DFT results

According to r2SCAN meta-GGA, a (1 0 0) slab of Si<sub>5</sub>CGe<sub>4</sub> [Imm2] (t<sub>film</sub> = 7.5 Å) has an electron affinity of 4.87 eV.
At the DFT (PBEsol) level, a (1 1 0) slab of zinc blende SiC (6.2-Å-thick slab passivated with hydrogen) shows an electron affinity of 2.82 eV.
According to DFT (PBEsol), a (1 1 0) slab of Ag<sub>3</sub>Br<sub>2</sub>I [I4/mmm] (t<sub>film</sub> = 5.8 Å) has an electron affinity of 4.20 eV.
According to DFT (PBE), a (1 0 0) slab of In<sub>3</sub>AsSb<sub>2</sub> [I-4m2] (t<sub>film</sub> = 9.2 Å) has an electron affinity of 4.03 eV.